Relaxed structures from a DFT study of a Ge vacancy near the interface of HfO2 on Ge(001)

They can include metastable forms and reference structures, such as a clean host or a free molecule. Learned potentials proposed many of the starting structures, and made any amorphous part.

A periodic cell (Ge87H4Hf37O86, charge -4), relaxed in r2SCAN:
214
Lattice="11.3521 0 0 0 11.3521 0 -0.0988 -0.4446 27.7928" pbc="T T T"
Ge 11.072 8.853 0.44
Ge 0.415 2.498 0.492
Ge 8.188 5.543 0.523
Ge 5.88 7.968 0.492
Ge 2.707 0.072 0.603
Ge 8.748 0.046 0.662
Ge 5.15 3.264 0.685
Ge 3.338 5.04 0.688
Ge 9.846 7.062 1.683
Ge 7.093 9.822 1.715
Ge 4.239 1.393 1.956
Ge 1.501 4.12 1.983
Ge 4.236 6.926 1.975
Ge 1.319 9.934 1.969
Ge 10.114 1.445 2.057
Ge 6.974 4.131 2.065
Ge 11.318 5.641 3.192
Ge 5.683 11.232 3.237
Ge 2.78 8.432 3.296
Ge 8.497 8.444 3.26
Ge 8.536 2.784 3.393
Ge 0.023 -0.052 3.524
Ge 2.813 2.688 3.485
Ge 5.676 5.628 3.499
Ge 7.107 1.274 4.725
Ge 1.377 6.992 4.731
Ge 4.245 9.852 4.724
Ge 4.242 4.154 4.837
Ge 9.948 4.262 4.766
Ge 7.119 7.079 4.813
Ge 9.892 9.819 4.781
Ge 1.43 1.341 4.952
Ge 5.702 2.713 6.18
Ge 2.807 5.578 6.199
Ge 8.563 5.682 6.232
Ge 5.638 8.441 6.208
Ge 11.313 8.401 6.191
Ge 8.49 11.25 6.201
Ge 0.009 2.846 6.265
Ge 2.85 11.211 6.266
Ge 4.295 1.311 7.637
Ge 9.909 1.356 7.605
Ge 7.122 4.178 7.573
Ge 4.154 7.061 7.639
Ge 7.073 9.854 7.637
Ge 1.38 4.293 7.739
Ge 10.037 6.962 7.743
Ge 1.442 9.728 7.655
Ge -0.026 -0.137 8.971
Ge 2.872 2.781 9.01
Ge 8.561 2.828 9.048
Ge 5.619 5.563 8.955
Ge 8.552 8.462 9.033
Ge 5.662 -0.12 9.087
Ge 2.499 8.085 9.23
Ge 0.398 5.963 9.364
Ge 1.405 1.308 10.344
Ge 7.066 6.993 10.345
Ge 4.11 9.714 10.298
Ge 7.134 1.355 10.418
Ge 10.1 4.286 10.362
Ge 4.225 4.226 10.518
Ge 10.001 9.824 10.553
Ge 2.498 5.716 11.567
Ge 2.781 -0.143 11.746
Ge 5.567 8.354 11.738
Ge 0.037 2.708 11.811
Ge 5.707 2.746 11.838
Ge 8.562 5.649 11.753
Ge 0.2 8.252 11.76
Ge 8.582 0.004 11.869
Ge 7.029 9.874 13.037
Ge 4.131 1.342 13.146
Ge 4.067 6.895 13.132
Ge 7.294 4.093 13.179
Ge 1.399 4.192 13.239
Ge 9.945 7.055 13.292
Ge 1.387 9.87 13.302
Ge 10.047 1.345 13.404
Ge 5.821 5.637 14.273
Ge 5.474 -0.22 14.403
Ge 10.854 5.114 14.466
Ge 8.165 8.319 14.515
Ge 9.176 3.293 14.637
Ge 3.14 8.709 14.563
Ge 2.596 2.555 14.658
O 6.691 7.217 14.723
Ge 0.26 0.069 14.884
O 4.38 9.941 15.253
H 6.269 0.447 15.56
O 1.468 1.339 15.568
H 11.284 5.386 15.896
O 5.789 5.192 16.026
O 3.511 2.826 16.139
O 2.57 8.434 16.214
O 7.937 8.787 16.257
O 8.833 2.982 16.41
O 2.955 5.613 16.357
O 10.847 10.83 16.355
O 8.413 5.913 16.678
Hf 6.531 7.095 16.837
O -0.04 7.918 17.024
O 4.267 0.498 17.3
O 4.896 7.992 17.29
O 8.02 0.479 17.437
Hf 7.499 4.159 17.44
Hf 1.795 6.9 17.409
O 5.79 2.993 17.468
Hf 3.97 4.397 17.509
Hf 3.947 9.754 17.498
O 2.031 10.634 17.535
Hf 2.385 1.316 17.626
Hf 6.139 1.058 17.883
O 0.22 5.661 17.953
Hf 0.194 9.729 18.007
O 2.178 3.323 18.111
Hf 8.127 9.809 18.115
Hf 9.786 6.733 18.188
O 6.064 10.237 18.189
Hf 9.69 1.571 18.392
O 5.811 5.575 18.381
O 0.468 1.213 18.546
O 7.591 7.676 18.521
O 9.815 8.642 18.846
O 9.802 10.928 18.804
O 2.781 5.672 18.883
O 1.834 8.318 18.888
O 8.03 2.684 18.989
O 10.444 3.466 18.969
O 8.307 5.216 18.963
Hf 0.884 4.266 19.276
O 3.909 9.878 19.541
O 2.856 1.127 19.722
O 5.716 0.959 19.802
O 4.23 3.753 19.852
Hf 6.763 6.411 19.914
O 0.518 10.213 20.049
O 7.724 10.178 20.112
O 10.186 6.174 20.179
Hf 9.036 3.975 20.454
O 5.947 8.147 20.495
Hf 5.71 10.226 20.509
Hf 0.971 0.867 20.596
O 10.069 1.369 20.586
Hf 2.394 9.096 20.722
Hf 4.398 2.067 20.847
O 1.239 2.879 20.826
Hf 3.384 5.43 20.828
Hf 9.572 10.407 20.907
O 1.22 5.449 21.001
O 7.82 5.395 21.323
O 3.328 7.356 21.316
O 5.343 5.775 21.472
O 10.437 3.91 21.907
Hf 10.965 6.752 21.922
O 9.537 8.59 21.895
O 4.17 9.546 22.008
O 2.004 10.842 21.95
O 8.047 2.99 22.062
O 0.889 8.321 22.123
O 5.429 0.313 22.178
O 8.362 0.139 22.34
O 10.887 -0.13 22.356
Hf 5.16 7.757 22.384
O 3.214 1.742 22.456
O 5.33 3.13 22.469
O 3.024 4.388 22.516
Hf 0.997 3.892 22.623
Hf 9.677 1.822 22.718
O 6.749 9.204 22.723
Hf 6.754 4.481 22.766
Hf 3.645 -0.13 23.256
O 9.531 6.437 23.346
O 0.351 2.055 23.404
O 6.769 6.694 23.359
Hf 0.592 9.885 23.427
O 0.639 5.723 23.517
Hf 8.384 8.21 23.628
Hf 6.809 -0.187 23.695
Hf 3.853 3.198 23.946
O 4.603 7.495 24.312
O 2.436 9.87 24.27
O 9.556 3.413 24.423
O 10.334 9.06 24.429
O 9.311 0.979 24.602
O 5 10.432 24.59
O 6.74 1.619 24.717
O 1.877 3.693 24.661
O 7.382 4.547 24.721
O 4.893 4.729 24.731
O 3.118 1.396 24.898
O 7.978 9.9 24.872
O 0.301 -0.147 25.127
Hf 9.368 5.381 25.064
Hf 1.143 1.715 25.248
Hf 6.083 6.311 25.283
Hf 1.457 5.727 25.442
O 8.123 7.012 25.45
Hf 3.679 8.884 25.546
Hf 8.273 2.433 25.629
Hf 9.721 10.632 25.589
O 2.192 7.527 25.656
O 11.003 5.741 26.149
O 11.195 2.477 26.642
O 5.228 7.816 26.637
O 8.631 4.126 26.934
O 2.601 4.966 26.915
H 0.277 8.063 26.904
O 8.515 0.61 26.97
H 5.528 2.446 27.056
O 3.359 9.972 27.2
O 1.579 0.9 27.566
O 6.694 6.056 27.578
O 9.858 9.797 27.574

A periodic cell (Ge87H4Hf37O86, charge -4), relaxed in r2SCAN:
214
Lattice="11.3521 0 0 0 11.3521 0 -0.0988 -0.4446 27.7928" pbc="T T T"
Ge 11.08 8.84 0.425
Ge 0.415 2.488 0.494
Ge 8.192 5.537 0.522
Ge 5.886 7.961 0.495
Ge 2.71 0.067 0.602
Ge 8.754 0.033 0.663
Ge 5.154 3.253 0.669
Ge 3.346 5.027 0.683
Ge 9.856 7.052 1.672
Ge 7.101 9.811 1.716
Ge 4.247 1.386 1.946
Ge 1.509 4.109 1.976
Ge 4.247 6.909 1.973
Ge 1.326 9.917 1.956
Ge 10.12 1.428 2.059
Ge 6.976 4.116 2.051
Ge 11.325 5.631 3.178
Ge 5.689 11.224 3.226
Ge 2.791 8.419 3.282
Ge 8.509 8.43 3.253
Ge 8.536 2.771 3.379
Ge 2.821 2.677 3.475
Ge 5.688 5.612 3.493
Ge 0.033 11.277 3.514
Ge 7.109 1.267 4.716
Ge 9.954 4.244 4.742
Ge 1.383 6.984 4.713
Ge 4.257 9.836 4.705
Ge 4.243 4.148 4.826
Ge 7.138 7.062 4.806
Ge 9.897 9.807 4.778
Ge 1.446 1.314 4.934
Ge 5.7 2.71 6.164
Ge 0.012 2.815 6.223
Ge 2.81 5.576 6.185
Ge 8.578 5.654 6.223
Ge -0.022 8.396 6.18
Ge 5.651 8.427 6.187
Ge 8.493 11.241 6.188
Ge 2.867 11.189 6.253
Ge 4.299 1.302 7.618
Ge 9.918 1.343 7.586
Ge 7.119 4.17 7.561
Ge 4.149 7.076 7.617
Ge 7.081 9.839 7.62
Ge 1.362 4.268 7.685
Ge 10.039 6.963 7.724
Ge 1.456 9.718 7.654
Ge 5.625 5.593 8.922
Ge 2.838 2.764 8.964
Ge 8.559 2.81 9.018
Ge 8.562 8.456 9.028
Ge -0.019 11.203 8.963
Ge 5.673 -0.124 9.062
Ge 2.505 8.083 9.236
Ge 0.345 5.9 9.293
Ge 1.4 1.3 10.34
Ge 10.06 4.275 10.338
Ge 7.069 7.004 10.338
Ge 4.102 9.749 10.27
Ge 7.182 1.304 10.385
Ge 4.247 4.179 10.414
Ge 10.062 9.76 10.55
Ge 8.553 5.66 11.746
Ge 5.596 8.434 11.695
Ge 2.786 -0.126 11.757
Ge -0.029 2.677 11.774
Ge 5.725 2.705 11.752
Ge 0.301 8.192 11.769
Ge 8.615 -0.042 11.861
Ge 3.399 4.893 12.627
Ge 4.111 1.414 13.127
Ge 7.205 4.126 13.116
Ge 7.019 9.923 13.065
Ge 4.137 7.128 13.203
Ge 1.196 4.153 13.282
Ge 9.942 7.098 13.273
Ge 1.332 9.925 13.305
Ge 9.99 1.36 13.415
Ge 5.768 5.681 14.261
Ge 5.456 -0.13 14.403
Ge 10.711 5.145 14.502
Ge 8.186 8.372 14.52
Ge 9.047 3.314 14.584
Ge 3.093 8.848 14.597
Ge 2.525 2.563 14.661
O 6.801 7.209 14.741
Ge 0.21 0.099 14.907
O 4.353 10.05 15.273
H 6.261 0.529 15.558
O 1.445 1.309 15.61
H 11.212 5.356 15.918
O 5.791 5.218 16.014
O 3.458 2.826 16.139
O 2.587 8.466 16.241
O 8.716 3.001 16.344
O 7.982 8.823 16.271
O 2.949 5.626 16.352
O 10.835 10.813 16.375
O 8.439 5.926 16.695
Hf 6.561 7.111 16.823
O -0.03 7.923 17.027
O 4.941 8.047 17.248
O 4.287 0.538 17.346
Hf 7.474 4.177 17.441
Hf 1.8 6.914 17.413
O 8.046 0.489 17.467
O 5.76 3.016 17.476
Hf 3.958 4.403 17.503
Hf 3.98 9.793 17.516
Hf 2.389 1.327 17.629
O 2.048 10.643 17.565
Hf 6.17 1.096 17.92
O 0.229 5.664 17.948
Hf 0.208 9.728 18.024
O 2.18 3.33 18.137
Hf 8.142 9.815 18.13
Hf 9.793 6.732 18.193
O 6.08 10.27 18.211
Hf 9.697 1.558 18.448
O 5.805 5.596 18.374
O 7.598 7.69 18.527
O 0.471 1.214 18.567
O 9.818 10.916 18.834
O 2.789 5.681 18.885
O 1.824 8.313 18.91
O 9.832 8.634 18.867
O 8.013 2.693 18.979
O 10.437 3.471 18.964
O 8.3 5.226 18.969
Hf 0.877 4.278 19.285
O 3.92 9.877 19.557
O 2.861 1.131 19.747
O 5.733 0.975 19.834
O 4.236 3.759 19.87
Hf 6.761 6.422 19.91
O 0.531 10.216 20.067
O 7.733 10.177 20.133
O 10.198 6.146 20.184
Hf 9.037 3.994 20.457
O 5.949 8.156 20.502
Hf 5.72 10.235 20.526
Hf 0.988 0.87 20.608
O 10.053 1.38 20.595
Hf 2.399 9.097 20.733
O 1.231 2.883 20.833
Hf 3.387 5.432 20.834
Hf 4.399 2.074 20.864
Hf 9.58 10.393 20.925
O 1.229 5.453 21.008
O 7.822 5.412 21.326
O 3.332 7.359 21.325
O 5.346 5.78 21.477
O 10.437 3.922 21.913
Hf 10.967 6.747 21.93
O 9.539 8.577 21.902
O 4.175 9.549 22.022
O 2.008 10.842 21.968
O 8.047 2.999 22.059
O 0.891 8.32 22.131
O 5.432 0.317 22.199
O 10.888 -0.129 22.364
O 8.364 0.139 22.355
Hf 5.163 7.76 22.39
O 3.211 1.745 22.472
O 5.331 3.137 22.491
O 3.027 4.392 22.527
Hf 0.999 3.892 22.628
Hf 9.672 1.826 22.725
O 6.753 9.205 22.732
Hf 6.759 4.489 22.765
Hf 3.649 -0.128 23.271
O 0.348 2.056 23.407
O 9.533 6.432 23.355
O 6.769 6.695 23.368
Hf 0.598 9.885 23.434
O 0.642 5.726 23.521
Hf 8.385 8.203 23.639
Hf 6.812 -0.191 23.709
Hf 3.852 3.203 23.962
O 4.602 7.491 24.317
O 2.439 9.868 24.281
O 9.547 3.408 24.424
O 10.338 9.057 24.432
O 9.316 0.975 24.611
O 5.003 10.429 24.605
O 6.743 1.614 24.732
O 1.871 3.692 24.668
O 7.375 4.55 24.721
O 4.878 4.73 24.767
O 3.118 1.398 24.912
O 7.981 9.893 24.884
O 0.305 -0.15 25.131
Hf 9.365 5.377 25.07
Hf 1.141 1.715 25.251
Hf 6.08 6.307 25.29
Hf 1.457 5.727 25.446
O 8.127 7.009 25.458
Hf 8.277 2.423 25.64
Hf 3.682 8.88 25.551
Hf 9.726 10.627 25.592
O 2.191 7.526 25.664
O 11.002 5.735 26.152
O 11.187 2.467 26.646
O 5.231 7.813 26.642
O 8.634 4.121 26.934
O 2.595 4.964 26.92
H 0.279 8.059 26.886
O 8.518 0.603 26.977
H 5.53 2.434 27.04
O 3.368 9.966 27.206
O 1.579 0.894 27.566
O 6.698 6.05 27.581
O 9.863 9.789 27.573

A periodic cell (Ge87H4Hf37O86, charge +2), relaxed in HSE06:
214
Lattice="11.3521 0 0 0 11.3521 0 -0.0988 -0.4446 27.7928" pbc="T T T"
Ge 0.336 2.38 0.479
Ge 8.134 5.498 0.544
Ge 5.847 7.927 0.501
Ge 11.117 8.71 0.486
Ge 5.088 3.197 0.647
Ge 3.264 4.96 0.61
Ge 2.641 0.001 0.656
Ge 8.827 11.203 0.705
Ge 9.816 6.977 1.696
Ge 7.074 9.749 1.723
Ge 4.196 1.343 1.947
Ge 1.443 4.039 1.933
Ge 4.184 6.852 1.928
Ge 6.914 4.053 2.038
Ge 1.301 9.853 2.022
Ge 10.086 1.352 2.094
Ge 11.281 5.554 3.155
Ge 8.476 8.38 3.247
Ge 5.672 11.201 3.204
Ge 2.785 8.373 3.285
Ge 8.478 2.705 3.358
Ge 2.776 2.645 3.451
Ge 5.627 5.565 3.451
Ge 0.011 11.231 3.546
Ge 1.351 6.929 4.647
Ge 7.064 1.231 4.713
Ge 9.904 4.19 4.715
Ge 4.249 9.814 4.695
Ge 4.207 4.105 4.797
Ge 7.082 7.017 4.768
Ge 9.85 9.771 4.76
Ge 1.425 1.288 4.934
Ge 5.662 2.679 6.149
Ge 2.779 5.573 6.112
Ge 11.302 8.328 6.096
Ge 11.286 2.759 6.199
Ge 8.482 5.567 6.177
Ge 5.676 8.453 6.168
Ge 2.913 11.217 6.248
Ge 8.467 11.217 6.163
Ge 4.232 6.945 7.531
Ge 1.31 9.785 7.519
Ge 9.871 1.304 7.582
Ge 7.038 4.14 7.573
Ge 1.47 4.151 7.587
Ge 9.886 7.036 7.619
Ge 7.098 9.837 7.627
Ge 4.3 1.328 7.677
Ge 11.165 5.373 8.848
Ge 2.994 8.61 8.793
Ge 11.306 -0.139 8.966
Ge 8.475 2.75 8.98
Ge 5.633 5.574 9.015
Ge 5.727 -0.104 9.058
Ge 2.867 2.795 9.074
Ge 8.499 8.444 9.09
Ge 1.392 1.29 10.309
Ge 6.985 7.063 10.421
Ge 7.149 1.328 10.471
Ge 9.906 4.129 10.484
Ge 4.309 9.776 10.457
Ge 10.049 9.764 10.516
Ge 4.153 4.331 10.56
Ge 2.828 -0.094 11.69
Ge 8.521 5.713 11.748
Ge -0.027 2.599 11.786
Ge 5.662 2.775 11.85
Ge 8.624 -0.071 11.963
Ge 5.376 8.154 11.983
Ge 0.202 8.31 11.982
Ge 2.598 5.808 12.069
Ge 6.953 9.842 12.96
Ge 4.182 1.324 13.125
Ge 7.264 4.119 13.102
Ge 1.252 4.089 13.186
Ge 9.937 6.996 13.348
Ge 1.563 9.938 13.295
Ge 10.046 1.335 13.455
Ge 5.877 5.634 14.341
Ge 3.577 6.409 14.348
Ge 5.556 -0.174 14.431
Ge 10.8 5.042 14.518
Ge 8.154 8.386 14.489
Ge 2.702 2.602 14.59
Ge 9.069 3.303 14.595
O 6.753 7.211 14.701
Ge 3.221 8.806 14.704
Ge 0.442 0.193 14.878
O 4.439 10.046 15.287
H 6.36 0.542 15.527
O 1.664 1.416 15.553
O 3.847 3.373 15.615
H 11.278 5.298 15.937
O 3.014 5.886 16.009
O 5.926 5.221 16.081
O 8.042 8.846 16.207
O 8.628 3.066 16.278
O 2.53 8.628 16.306
O 11.085 10.8 16.252
O 8.487 5.992 16.69
Hf 6.626 7.173 16.862
O -0.024 7.957 17.056
O 4.963 8.093 17.182
O 4.318 0.676 17.418
Hf 4.137 4.422 17.374
Hf 1.827 7.022 17.43
O 8.076 0.614 17.549
O 5.754 3.093 17.546
Hf 7.505 4.246 17.489
Hf 4.112 9.873 17.612
O 2.133 10.668 17.67
O 2.382 3.321 17.816
O 0.317 5.68 17.881
Hf 2.397 1.26 17.99
Hf 0.293 9.781 17.984
O 6.156 10.38 18.04
Hf 6.208 1.183 18.074
Hf 8.148 9.923 18.092
Hf 9.863 6.769 18.19
O 5.867 5.692 18.374
O 7.641 7.814 18.512
O 0.468 1.39 18.636
Hf 9.7 1.624 18.614
O 2.945 5.685 18.64
O 9.929 10.926 18.66
O 10.439 3.581 18.909
O 1.865 8.354 18.914
O 8.004 2.803 18.993
O 8.32 5.343 18.97
O 9.941 8.665 19.006
Hf 0.994 4.166 19.078
O 4.081 9.905 19.629
O 2.823 1.094 19.939
O 4.2 3.701 19.878
Hf 6.807 6.537 19.944
O 5.767 0.946 19.975
O 0.586 10.328 20.026
O 10.238 6.203 20.098
O 7.866 10.254 20.119
Hf 9.139 4.194 20.458
O 6.009 8.237 20.579
O 10.019 1.491 20.653
O 1.172 2.916 20.722
Hf 3.419 5.442 20.709
Hf 2.446 9.161 20.739
Hf 9.806 9.975 20.7
O 1.35 5.381 20.751
Hf 5.852 10.293 20.817
Hf 0.853 0.924 20.91
Hf 4.418 2.082 21.01
O 3.339 7.386 21.239
O 7.878 5.566 21.337
O 5.368 5.804 21.413
O 10.503 4.45 21.919
Hf 10.872 6.669 21.945
O 9.406 8.387 21.858
O 8.119 3.161 22.001
O 0.793 8.334 21.964
O 4.116 9.582 22.083
O 1.908 10.856 22.084
O 10.709 -0.356 22.255
O 5.305 0.373 22.38
Hf 5.074 7.778 22.397
O 3.12 1.796 22.507
Hf 1.012 3.978 22.471
O 3.051 4.458 22.47
O 8.042 0.344 22.56
O 5.32 3.161 22.603
Hf 9.403 1.701 22.705
Hf 6.76 4.564 22.706
O 6.655 9.318 22.751
O 0.272 1.975 23.023
O 6.689 6.77 23.343
Hf 3.529 -0.107 23.396
O 0.807 5.866 23.41
Hf 0.567 9.762 23.404
O 9.511 6.444 23.456
Hf 8.311 8.181 23.669
Hf 6.678 -0.178 23.952
Hf 3.726 3.282 23.98
O 2.409 9.698 24.247
O 4.535 7.507 24.328
O 9.493 3.373 24.45
O 10.303 8.964 24.401
O 1.663 3.669 24.52
O 7.257 4.674 24.634
O 9.587 0.926 24.678
O 4.865 10.487 24.755
O 2.835 1.393 24.893
O 4.699 4.757 24.889
O 7.992 9.893 24.911
O 6.953 1.546 25.032
Hf 0.851 1.71 24.999
O 0.359 -0.271 25.067
Hf 9.229 5.359 25.097
Hf 5.992 6.307 25.267
Hf 1.389 5.712 25.386
O 8.025 7.038 25.474
Hf 3.593 8.825 25.618
Hf 9.788 10.5 25.606
Hf 8.565 2.261 25.84
O 2.14 7.465 25.816
O 10.939 5.696 26.072
O 11.006 2.286 26.642
O 5.192 7.789 26.671
O 8.577 4.108 26.949
O 2.454 4.777 26.863
O 8.649 0.426 27.046
H 5.48 2.333 27.046
H 0.421 7.885 27.014
O 3.304 9.897 27.291
O 6.677 6.039 27.642
O 9.914 9.618 27.615
O 1.443 0.752 27.682

A periodic cell (Ge87H4Hf37O86, charge +2), relaxed in HSE06:
214
Lattice="11.3521 0 0 0 11.3521 0 -0.0988 -0.4446 27.7928" pbc="T T T"
Ge 0.356 2.371 0.488
Ge 8.161 5.487 0.541
Ge 5.871 7.918 0.499
Ge 11.153 8.699 0.485
Ge 2.66 -0.011 0.65
Ge 5.126 3.19 0.65
Ge 3.296 4.944 0.632
Ge 8.861 11.182 0.717
Ge 9.854 6.963 1.687
Ge 7.105 9.733 1.723
Ge 4.226 1.33 1.933
Ge 4.227 6.838 1.942
Ge 1.477 4.021 1.952
Ge 6.949 4.05 2.046
Ge 1.325 9.85 2.028
Ge 10.119 1.34 2.104
Ge 11.322 5.556 3.154
Ge 8.514 8.368 3.242
Ge 5.707 11.194 3.189
Ge 2.812 8.358 3.27
Ge 8.523 2.712 3.358
Ge 2.818 2.622 3.456
Ge 5.685 5.566 3.471
Ge 0.05 11.232 3.561
Ge 7.102 1.234 4.689
Ge 9.954 4.199 4.716
Ge 1.385 6.931 4.651
Ge 4.277 9.796 4.66
Ge 4.242 4.102 4.787
Ge 7.161 7.006 4.798
Ge 9.879 9.766 4.758
Ge 1.455 1.294 4.955
Ge 5.72 2.688 6.123
Ge 2.796 5.547 6.106
Ge -0.021 8.33 6.1
Ge 5.708 8.454 6.137
Ge 8.503 11.232 6.146
Ge -0.009 2.804 6.215
Ge 8.611 5.599 6.227
Ge 2.954 11.186 6.221
Ge 7.115 4.154 7.534
Ge 4.258 6.944 7.479
Ge 1.327 9.796 7.512
Ge 4.344 1.307 7.604
Ge 9.902 1.341 7.552
Ge 1.464 4.208 7.635
Ge 7.125 9.839 7.585
Ge 10.066 7.007 7.721
Ge 2.953 8.529 8.783
Ge -0.016 -0.083 8.939
Ge 5.669 5.567 8.933
Ge 5.774 -0.077 9.014
Ge 2.898 2.749 8.96
Ge 8.563 2.817 8.975
Ge 8.554 8.454 9.012
Ge 0.244 5.665 9.217
Ge 1.412 1.344 10.294
Ge 7.067 7.027 10.313
Ge 4.261 9.849 10.345
Ge 7.171 1.398 10.406
Ge 4.214 4.242 10.402
Ge 10.011 4.224 10.425
Ge 9.969 9.881 10.44
Ge 2.54 5.683 11.641
Ge 2.805 -0.076 11.669
Ge 8.53 5.696 11.721
Ge 5.614 8.385 11.735
Ge 0.023 2.696 11.774
Ge 5.677 2.787 11.816
Ge 8.615 0.034 11.928
Ge -0.04 8.548 12.034
Ge 7.002 9.959 13.03
Ge 4.156 1.361 13.08
Ge 7.236 4.157 13.093
Ge 4.063 7.037 13.14
Ge 1.312 4.193 13.194
Ge 9.875 7.022 13.332
Ge 1.488 9.998 13.272
Ge 10.047 1.426 13.404
Ge 5.807 5.702 14.263
Ge 5.482 -0.123 14.434
Ge 10.826 5.117 14.5
Ge 8.133 8.41 14.498
Ge 2.693 2.63 14.568
Ge 9.069 3.379 14.565
Ge 3.156 8.817 14.638
O 6.708 7.27 14.653
Ge 0.361 0.258 14.872
O 4.362 10.068 15.226
H 6.296 0.559 15.536
O 1.596 1.464 15.471
O 3.824 3.261 15.666
H 11.283 5.37 15.927
O 5.794 5.3 15.976
O 8.616 3.094 16.225
O 2.518 8.53 16.203
O 8.027 8.864 16.2
O 11.058 10.807 16.229
O 2.987 5.791 16.251
O 8.443 5.999 16.643
Hf 6.588 7.169 16.833
O -0.032 7.957 17.055
O 4.97 8.15 17.165
Hf 4.023 4.503 17.325
Hf 1.842 6.951 17.415
O 4.319 0.683 17.456
O 5.77 3.106 17.494
Hf 7.479 4.234 17.47
O 8.075 0.617 17.561
Hf 4.104 9.89 17.636
O 2.132 10.681 17.584
O 2.325 3.309 17.886
O 0.28 5.661 17.861
Hf 2.407 1.271 18.041
Hf 0.315 9.765 17.973
Hf 6.214 1.224 18.099
Hf 8.127 9.919 18.103
O 6.151 10.401 18.066
Hf 9.85 6.762 18.174
O 5.856 5.699 18.315
O 7.62 7.808 18.489
Hf 9.712 1.591 18.641
O 9.927 10.886 18.648
O 0.468 1.297 18.68
O 2.849 5.637 18.794
O 10.454 3.538 18.921
O 8.311 5.339 18.939
O 1.938 8.39 18.864
O 8.002 2.801 18.968
O 9.941 8.622 19.025
Hf 0.985 4.225 19.142
O 4.084 9.92 19.642
Hf 6.783 6.528 19.915
O 5.784 0.952 20.002
O 2.825 1.069 19.973
O 4.214 3.685 19.999
O 0.595 10.284 20.026
O 10.25 6.145 20.082
O 7.877 10.24 20.134
Hf 9.13 4.185 20.436
O 6.006 8.231 20.571
O 10.007 1.461 20.667
O 1.176 2.907 20.745
Hf 2.451 9.138 20.73
Hf 9.821 9.927 20.693
Hf 3.404 5.41 20.798
Hf 5.861 10.293 20.821
Hf 0.847 0.902 20.911
O 1.308 5.396 20.871
Hf 4.43 2.06 21.068
O 7.865 5.563 21.303
O 3.342 7.376 21.26
O 5.366 5.802 21.418
O 10.479 4.391 21.927
Hf 10.888 6.62 21.937
O 9.41 8.348 21.856
O 8.1 3.151 21.98
O 0.793 8.296 21.962
O 4.122 9.575 22.083
O 1.904 10.833 22.089
O 10.706 10.957 22.253
O 5.304 0.36 22.404
Hf 5.083 7.775 22.398
Hf 0.989 3.939 22.518
O 8.026 0.361 22.593
O 3.115 1.781 22.553
O 3.025 4.452 22.565
Hf 9.396 1.707 22.716
O 5.313 3.158 22.668
Hf 6.764 4.556 22.689
O 6.663 9.307 22.75
O 0.264 1.94 23.046
O 6.687 6.754 23.345
Hf 3.523 -0.133 23.407
O 9.497 6.406 23.442
Hf 0.563 9.728 23.397
O 0.756 5.819 23.466
Hf 8.316 8.153 23.663
Hf 6.675 -0.201 23.972
Hf 3.72 3.261 24.04
O 2.406 9.662 24.247
O 4.53 7.476 24.328
O 9.468 3.341 24.444
O 10.299 8.93 24.4
O 1.64 3.631 24.578
O 7.243 4.658 24.622
O 9.593 0.901 24.692
O 4.859 10.452 24.765
O 2.834 1.358 24.93
O 7.991 9.863 24.918
Hf 0.851 1.667 25.021
O 4.678 4.73 24.985
O 0.36 -0.315 25.077
O 6.945 1.509 25.08
Hf 9.221 5.337 25.089
Hf 5.986 6.281 25.268
Hf 1.361 5.678 25.424
O 8.028 7.01 25.475
Hf 3.589 8.791 25.616
Hf 9.788 10.468 25.604
O 2.134 7.432 25.831
Hf 8.568 2.228 25.855
O 10.909 5.68 26.109
O 11.006 2.266 26.66
O 5.199 7.769 26.675
O 8.571 4.082 26.948
O 2.424 4.766 26.92
H 0.483 7.886 27.022
O 8.665 0.398 27.063
H 5.526 2.324 27.053
O 3.307 9.867 27.294
O 9.938 9.596 27.622
O 1.462 0.744 27.683
O 6.702 6.031 27.655
